DFT results

C₁₄H₁₃NO₅ in P1̄ by r2SCAN+rVV10 → energy above hull 245 meV/atom, cohesive energy 5.05 eV/atom, density 1.52 g/cm³